{"formula": "RbLaTl2Br6", "sg": "R3", "case": "Cs substituting for Rb, 1 in 4", "xc": "hybrid DFT (HSE06)", "calculated maximum gap around the Fermi energy [eV]": 4.840, "calculated E_gap (HOMO-LUMO) [eV]": 4.840}
{"formula": "(100) CaRh2Al2 surface", "sg": "P4/nmm", "case": "film thickness 6.4 Å", "xc": "PET-MAD-S 1.6 (machine-learned potential)", "specific surface energy [J/m2]": 1.45}
{"formula": "CaLaPdCu", "sg": "Pm", "xc": "DFT-PBEsol", "Debye temperature (elastic) [K]": 216.0}
{"formula": "Ca2In8Ga", "sg": "Cmmm", "case": "Ge_In (site 3 of 3), substitution level 1/24", "xc": "PET-MAD-S 1.6 (machine-learned potential)", "substitution energy [eV]": 0.30}
{"formula": "MoCo3Si5", "sg": "I-4m2", "case": "Ni_Co (next to 8 Si), substitution level 1/12", "xc": "hybrid DFT (HSE06)", "DOS within ~0.4 eV of EF [states/eV per atom]": 0.176}
{"formula": "ScV4Al8", "sg": "I4/mmm", "xc": "DFT (r2SCAN)", "lattice parameter a [angstrom]": 8.960, "cell length c [angstrom]": 5.206}
{"formula": "Hf3TiPd2", "sg": "P4mm", "xc": "DFT-PBEsol", "bulk modulus K [GPa]": 149}
{"formula": "Sb2STe2", "sg": "P-1", "case": "Va_Te^0 (site 1 of 3), 30-site supercell", "xc": "HSE06+D3(BJ)", "calculated maximum gap around the Fermi energy [eV]": 0.497, "calculated E_gap (HOMO-LUMO) [eV]": 0.497}
{"formula": "Ti2NbCN2", "sg": "I4mm", "case": "(110) surface, 8.6 Å film", "xc": "WC", "DOS within ~0.2 eV of EF [states/eV per atom]": 0.395}
{"formula": "HfNi3Zn2", "sg": "P-3m1", "case": "Cd_Zn (next to 3 Hf, 8 Ni and 3 Zn), substitution level 1/12", "xc": "r2SCAN+rVV10", "substitution energy [eV]": 0.74}
{"formula": "ordered Sn0.8Ge0.2S0.8Se1.2", "sg": "Cm", "case": "sheet, 2-layer", "xc": "DFT (LDA)", "hole effective mass (harmonic mean over directions) [m_0]": 0.341}
{"formula": "ilmenite CdSnO3", "case": "Y_Sn, substitution level 1/8", "xc": "hybrid DFT (HSE06)", "substitution energy [eV]": -1.80}
{"formula": "Cs2AgNbSe4", "sg": "Fddd", "case": "Sn_Nb, substitution level 1/4", "xc": "DFT (r2SCAN)", "lattice parameter a [angstrom]": 6.264, "unit cell dimension b [angstrom]": 14.53, "cell length c [angstrom]": 25.61, "average of the 4 shortest interatomic distances from the doping site [angstrom]": 2.531, "lattice volume change on a per-atom basis [%]": 0.629}
{"formula": "PdAu3Cu2In3", "sg": "P-62m", "case": "neutral In vacancy, 27-atom cell, from the pure elements", "xc": "hybrid DFT (HSE06)", "remark": "doubtful: it includes the strain energy of another functional's geometry", "formation energy [eV]": 0.84}
{"formula": "CrAlSe3", "sg": "Cmc21", "case": "Cr_i^0, 30-atom cell, μi = μi(pure element)", "xc": "rVV10", "formation energy [eV]": 1.64}
{"formula": "CaMg6La", "sg": "P-6m2", "case": "Pb_Mg (site 1 of 2), substitution level 1/36", "xc": "DFT-PBEsol", "DOS within ~0.4 eV of EF [states/eV per atom]": 0.742}
{"formula": "(11-20) Li2UN2 surface", "sg": "P-3m1", "case": "film thickness 3.4 Å", "xc": "DFT-PBEsol", "total magnetic moment per atom [μB per atom]": 0.35}
{"formula": "ordered Mg2Si0.5Ge0.5O4", "sg": "F-43m", "xc": "revTPSS", "mean atomic volume [A^3/atom]": 9.8}
{"formula": "(001) Pd3Ag2S surface", "sg": "P4132", "case": "film thickness 5.4 Å", "xc": "DFT-PBEsol", "work function [eV]": 5.01}
{"formula": "(10-10) Hf3PtCu2Zn3 surface", "sg": "P-62m", "case": "film thickness 17.7 Å", "xc": "GAM", "calculated electronic band gap [eV]": 0.00}
{"formula": "(001) scheelite-type SrCrO4 surface", "case": "film thickness 6.1 Å", "xc": "hybrid DFT (HSE06)", "mean distance to the closest neighbouring atom [angstrom]": 1.773, "film thickness (nucleus to nucleus) [angstrom]": 4.930, "minimum interatomic distance [angstrom]": 1.610}
{"formula": "Ca2Pd3Ag", "sg": "R-3m", "case": "Va_Ag^0, 24-site supercell", "xc": "vdW-DF3-opt2", "DOS within ~0.4 eV of EF [states/eV per atom]": 0.442}
{"formula": "(100) CuSn2GaO4 surface", "sg": "C2/m", "case": "film thickness 5.6 Å", "xc": "r2SCAN+D3(BJ)-ATM", "IP [eV]": 4.57}
{"formula": "Pt3AuZn2", "sg": "P4/mmm", "case": "O_i^0, 24-atom cell, μi = μi(pure element)", "xc": "r2SCAN+rVV10", "formation energy [eV]": 2.11}
{"formula": "orthorhombic LaTaO4", "case": "C_O (site 3 of 4), substitution level 1/16", "xc": "DFT (r2SCAN)", "net spin magnetization integrated over the cell [Bohr magnetons]": 2, "max. atomic spin moment ms [Bohr magnetons]": 0.735}
{"formula": "(001) NiSiO3 surface", "sg": "C2/c", "case": "film thickness 9.7 Å", "xc": "hybrid DFT (HSE06)", "remark": "doubtful: the cells may differ in a second way, such as a distortion that only some of them made, so their differences needn't come from the stated change", "IP [eV]": 7.55}
{"formula": "Zr5Te4", "sg": "I4/m", "xc": "vdW-DF-C09", "DOS within ~0.4 eV of EF [states/eV per atom]": 0.683}
{"formula": "Hf3Zr4TaN8", "sg": "R-3m", "case": "Na_Zr (site 1 of 2), substitution level 1/8", "xc": "DFT-PBEsol", "substitution energy [eV]": 1.80}
{"formula": "Pd5Ni7", "sg": "C2/m", "xc": "DFT (r2SCAN)", "lattice parameter a [angstrom]": 13.34, "unit cell dimension b [angstrom]": 2.652, "cell length c [angstrom]": 9.711, "density [g/cm3]": 10.32, "mean distance to the closest neighbouring atom [angstrom]": 2.528, "conventional unit-cell parameter β [degrees]": 118.0}
{"formula": "MgBi2O6", "sg": "P42/mnm", "case": "(001) surface, 4.9 Å film", "xc": "hybrid DFT (HSE06)", "specific surface energy [J/m2]": 1.60}
{"formula": "ζ′-Au5Sn", "case": "Sb_Au (next to 9 Au and 3 Sn), substitution level 1/20", "xc": "DFT (r2SCAN)", "remark": "doubtful: it relaxed to a cell whose proportions differ from the given one's by over 8%", "DOS within ~0.4 eV of EF [states/eV per atom]": 0.289}
{"formula": "(110) Pt5Ge surface", "sg": "C2/m", "case": "film thickness 4.5 Å", "xc": "DFT (r2SCAN)", "work function [eV]": 5.45}